DFT results

r2SCAN run on TiBiO4 (Cmcm) finished: density of states N(E) averaged over approximately E_F ± 0.4 eV = 0.612 states/eV per atom
GFN1-xTB (tight binding) run on trigonal ZrMo3S7Te (P3m1, No. 156), neutral Mo vacancy defect (VMo) (site 3 of 3), supercell size: 36 atoms (remark: doubtful: it relaxed to a cell whose proportions differ from the given one's by over 8%) finished: density of states N(E) averaged over approximately E_F ± 0.4 eV = 0.386 states/eV per atom
r2SCAN run on orthorhombic Pt7Ag5 (Pmm2, No. 25) finished: density of states N(E) averaged over approximately E_F ± 0.4 eV = 0.687 states/eV per atom
HSE06 run on orthorhombic Ti2GaGe3 (Amm2, No. 38), neutral Ga vacancy defect (VGa), supercell size: 54 atoms finished: density of states N(E) averaged over approximately E_F ± 0.4 eV = 0.307 states/eV per atom
rMS-RPBEl run on UGa3 (Pm-3m), Pb substituting for Ga, 1 in 24 finished: density of states N(E) averaged over approximately E_F ± 0.4 eV = 1.066 states/eV per atom, net spin magnetization integrated over the cell = 0.000 μ_B, largest atomic spin magnetic moment = 2.155 μ_B
PBEsol run on triclinic Ge5Si5C2 (P1, No. 1), neutral Ge vacancy defect (VGe) (site 2 of 5), supercell size: 48 atoms finished: density of states N(E) averaged over approximately E_F ± 0.4 eV = 0.186 states/eV per atom
LDA run on orthorhombic CaCu2O3 (Pmmn, No. 59) finished: density of states N(E) averaged over approximately E_F ± 0.4 eV = 0.277 states/eV per atom
HSE06 run on orthorhombic AuIn3SnSb (Pmm2, No. 25), Sn-site Ge (GeSn), sublattice concentration 1/4 finished: density of states N(E) averaged over approximately E_F ± 0.4 eV = 0.420 states/eV per atom
r2SCAN-L run on orthorhombic Si7C5Ge2 (Imm2, No. 44), neutral Si vacancy defect (VSi) (site 3 of 4), supercell size: 28 atoms finished: density of states N(E) averaged over approximately E_F ± 0.4 eV = 0.150 states/eV per atom
PBEsol run on tetragonal Y2RuPt3Ga4 (P-4m2, No. 115), neutral Ru vacancy defect (VRu), supercell size: 40 atoms finished: density of states N(E) averaged over approximately E_F ± 0.4 eV = 0.509 states/eV per atom
HSE06 run on monoclinic SrCa5Zn6 (C2/m, No. 12), neutral Zn vacancy defect (VZn) (next to 7 Ca, 1 Sr and 6 Zn), supercell size: 36 atoms finished: density of states N(E) averaged over approximately E_F ± 0.4 eV = 0.572 states/eV per atom
r2SCAN+rVV10 run on hexagonal CaYNi2As2 (P63/mmc, No. 194) finished: density of states N(E) averaged over approximately E_F ± 0.4 eV = 0.499 states/eV per atom